r²SCAN run on La2Ag3CuAl4 in No. 115, Ga replacing Al (GaAl) (site 2 of 3), 5% Ga-doped finished: density of states N(E) averaged over approximately EF ± 0.4 eV = 0.584 states/eV per atom
r²SCAN run on Hf3ZrS5Te3 in P3m1, Bi substituting for Te (site 3 of 3), 1 in 12 finished: density of states N(E) averaged over approximately EF ± 0.4 eV = 0.211 states/eV per atom
r²SCAN run on SrCu3O4 in No. 223 finished: density of states N(E) averaged over approximately EF ± 0.4 eV = 0.410 states/eV per atom
HSE run on YRhGe in No. 62 finished: density of states N(E) averaged over approximately EF ± 0.4 eV = 0.357 states/eV per atom
GGA-PBEsol run on Rh3Cu in No. 12, neutral O in an interstitial position (O_i), periodic cell with 32 atoms finished: density of states N(E) averaged over approximately EF ± 0.4 eV = 1.314 states/eV per atom
GGA-PBEsol run on Y6In2CO in No. 225 finished: density of states N(E) averaged over approximately EF ± 0.4 eV = 0.390 states/eV per atom
HSE12s run on Sc10Sb3As3 in No. 189, neutral Sb self-interstitial (Sb_i), periodic cell with 32 atoms finished: density of states N(E) averaged over approximately EF ± 0.4 eV = 0.609 states/eV per atom
DFT-LDA run on In5N2As3 in No. 8 finished: density of states N(E) averaged over approximately EF ± 0.4 eV = 0.068 states/eV per atom
r2SCAN+SOC run on Au9Cu in No. 10 finished: density of states N(E) averaged over approximately EF ± 0.4 eV = 0.274 states/eV per atom
r2SCAN+SOC run on CaPdIn5 in No. 123, neutral missing Ca atom (VCa), periodic cell with 28 atoms (remark: doubtful) finished: density of states N(E) averaged over approximately EF ± 0.4 eV = 0.348 states/eV per atom
WC run on TaSi7C8 in No. 8, neutral Si-on-C antisite (SiC) (site 2 of 8), periodic cell with 32 atoms finished: density of states N(E) averaged over approximately EF ± 0.4 eV = 0.118 states/eV per atom
GGA-PBEsol run on Sr5Tl3 in No. 69, Sn replacing Tl (SnTl) (10-fold site), 1 out of 12 finished: density of states N(E) averaged over approximately EF ± 0.4 eV = 1.074 states/eV per atom